Simulation summary

* Ag2GeS3 (Cmc21), Ga substituting for Ge, 1 in 6: r2SCAN lattice parameter a 11.71 Å, lattice parameter b 7.034 Å, unit-cell parameter c 6.488 Å, average nearest-neighbor distance at the 4-coordinate dopant site 2.291 Å, volume change per atom -0.456 %
* BaCu₂Si (R3̄m): r2SCAN lattice parameter a 4.167 Å, unit-cell parameter c 16.93 Å